crystal, symmetry, case, method, result
tetragonal AgCsC2, P4_2/mmc, -, MACE-MPA-0 (machine-learned potential), volume 30.0 Å³/atom
monoclinic Al2S2Se, Cc, constrained to the Ga2S2Se lattice, r2SCAN, static dielectric constant 7.8